## bilayer model 2 of a-HfO2 on top of a-SiO2, Hf atom (bonded to 7 O at 2.04 to 2.36 Å; 5.4 Å into the amorphous HfO2 from the interface) in a stack
r2SCAN ΔSCF on HSE06 geometries results
remark: atoms' shifts narrowly missed their lab check; one small model of the interface; the frozen core made Hf's shifts 21% too large in test molecules
ΔBE(Hf 4f) vs. the amorphous HfO2 interior mean: 0.28 eV